Computed values

crystal, system, functional, remark, result
wurtzite ZnS with Ca on 16.7% of the cation sites, "stress-free, one quasi-random Zn40Ca8S48 cell, single domain", LDA, not checked against measurements, "piezoelectric constant e31 -0.32 C/m²; piezoelectric constant e15 -0.18 C/m²; piezoelectric constant e31,f of a clamped film -0.85 C/m²"
"ZrO2:Gd (Pca2₁, 6.25% cation-site substitution, 1.56% of O sites vacant for charge balance)", "(111) film at +2% biaxial strain, one quasi-random Zr30Gd2O63 cell, single domain, axis 1 the long one and 3 along the polarization as counted from fluorite", r2SCAN+rVV10, not checked against measurements, piezoelectric constant e31 -1.39 C/m²; piezoelectric constant e32 -1.87 C/m²; piezoelectric constant e15 -0.09 C/m²; piezoelectric constant e24 0.93 C/m²
"polar orthorhombic (Pca2_1) Hf0.5Zr0.5O2, Y on 6.25% of cation sites, Ge on 3.12% of cation sites, compensating O vacancies on 1.56% of O sites", "stress-free, one quasi-random Zr15Hf14Y2GeO63 cell, single domain, axis 1 the long one and 3 along the polarization as counted from fluorite", HSE06, not checked against measurements, piezoelectric constant e31 -1.42 C/m²; piezoelectric constant e32 -1.22 C/m²; piezoelectric constant e15 -0.13 C/m²; piezoelectric constant e24 0.60 C/m²
wz-GaN with a cation-site B concentration of 12.5%, "stress-free, one quasi-random Ga42B6N48 cell, single domain", PBEsol, not checked against measurements, "piezoelectric constant e31 -0.34 C/m²; piezoelectric constant e15 -0.21 C/m²; piezoelectric constant e31,f of a clamped film -0.45 C/m²"
"ZrO2:Be (Pca2₁, 3.12% cation-site substitution, 1.56% of O sites vacant for charge balance)", "(111) film at 0% biaxial strain, one quasi-random Zr31BeO63 cell, single domain, axis 1 the long one and 3 along the polarization as counted from fluorite", r2SCAN+rVV10, not checked against measurements, piezoelectric constant e31 -1.56 C/m²; piezoelectric constant e32 -2.07 C/m²; piezoelectric constant e15 -0.11 C/m²; piezoelectric constant e24 0.68 C/m²
wz-GaN with a cation-site Sb concentration of 33.3%, "stress-free, one quasi-random Ga32Sb16N48 cell, single domain", r²SCAN, not checked against measurements, "piezoelectric constant e31 -0.63 C/m²; piezoelectric constant e15 0.16 C/m²; piezoelectric constant e31,f of a clamped film -0.30 C/m²"
"Hf0.5Zr0.5O2:Dy (Pca2₁, 12.5% cation-site substitution, 3.12% of O sites vacant for charge balance)", "stress-free, one quasi-random Hf14Zr14Dy4O62 cell, single domain, axis 1 the long one and 3 along the polarization as counted from fluorite", r²SCAN, not checked against measurements, piezoelectric constant e31 -0.28 C/m²; piezoelectric constant e32 -1.10 C/m²; piezoelectric constant e15 0.16 C/m²; piezoelectric constant e24 0.71 C/m²
"ZrO2:Sr (Pca2₁, 3.12% cation-site substitution, 1.56% of O sites vacant for charge balance)", "(001) film at -2% biaxial strain, one quasi-random Zr31SrO63 cell, single domain, axis 1 the long one and 3 along the polarization as counted from fluorite", r²SCAN, not checked against measurements, piezoelectric constant e31 -0.85 C/m²; piezoelectric constant e32 -2.01 C/m²; piezoelectric constant e15 -0.08 C/m²; piezoelectric constant e24 0.76 C/m²